First-principles data

With r2SCAN + transition-state theory with a kT/h prefactor, we obtain for SiO2/Si(001) interface with a nearby oxygen vacancy (1.3 Å into the amorphous SiO2 from interface 1, total charge +1, reaction: Si-H-Si → Si-Si + H on a nearby anion) (remark: one path at one site in one model; not checked against measurements) a log10 of the zero-point-corrected forward rate per second (at 125 °C) of -14.9 and a log10 of the zero-point-corrected forward rate per second (at 400 °C) of -3.3.
With r2SCAN + transition-state theory with a kT/h prefactor, we obtain for a near-interface Si dangling bond with two C and one N back-bonds at nitrided SiO2 on 4H-SiC(11-20) (0.6 Å into the 4H-SiC from interface 2, total charge 0, reaction: Si-H → bare Si + H on a nearby anion) (remark: one path at one site in one model; the same calculation in HSE06 missed its lab check) a log10 of the zero-point-corrected forward rate per second (at 125 °C) of -27.1, a log10 of the zero-point-corrected forward rate per second (at 400 °C) of -10.5, a log10 of the zero-point-corrected reverse rate per second (at 125 °C) of -2.6 and a log10 of the zero-point-corrected reverse rate per second (at 400 °C) of 3.9.